{"formula": "TaNbMo2B4", "sg": "Amm2", "xc": "r²SCAN", "density of states at the Fermi energy [per eV per atom]": 0.39}